| formula | system | theory | remark | result |
|---|---|---|---|---|
| clean Ru(0001) | bis(ethylcyclopentadienyl)ruthenium adsorbed on a full inhibitor layer of (3-aminopropyl)triethoxysilane (bound by APTES → SiC9H22NO3* + ½ H2; 1.3 per nm²), less one molecule per cell,, simulation cell cross-section 1.57 nm² | optB88-vdW//r2SCAN+rVV10 | not checked against measurements | E_ads of the molecule (negative = bound) -1.43 eV |
| bare TaN(100), cubic phase, distorted | acetylacetone (enol) adsorbed, simulation cell cross-section 1.54 nm² | r2SCAN+rVV10 | a structure isn't fully relaxed; the ideal slab's distortion is peculiar to this cell | shortest adsorbate–surface O–Ta distance (O of the adsorbate, Ta of the surface) 2.08 Å; shortest adsorbate–surface C–Ta distance (C of the adsorbate, Ta of the surface) 2.30 Å; max. Δd/d_0 of the molecule's C-O bonds on adsorption 16 %; adsorbate net charge from Bader analysis -1.18 e |
| Si(100)-(2×1), with one Cl on each dimer atom | reaction Cl* + Hf(NEtMe)4 → NEtMe* + HfCl(NEtMe)3 (Hf(NEtMe)4 = tetrakis(ethylmethylamido)hafnium), 1.18 nm² cell, gas at 10 Pa | transition-state theory on r2SCAN+rVV10 | this method missed its lab check on sticking probabilities; a lower path may exist | log10(k_rev/s⁻¹) at 250 °C 10.6; log10 of the fraction of impinging molecules that react at 250 °C -15.7 |
| clean W(110) | reaction MoCp2H2 → MoH(C5H5)2* + H* (MoCp2H2 = bis(cyclopentadienyl)dihydridomolybdenum) at a full inhibitor layer of bis(dimethylamino)dimethylsilane (bound by SiMe2(NMe2)2 → SiC4H12N* + C2H6N*; 1.3 per nm²), 1.48 nm² periodic slab, gas held at 10 Pa | transition-state theory on optB88-vdW//r2SCAN+rVV10 | not checked against measurements; from a constrained structure, not a true saddle; the inhibitors move aside, over an unknown barrier; the top may be a constrained point on the way into the layer; with estimated vibrations | log10(k/s⁻¹) from the adsorbed state at 250 °C -9.2 |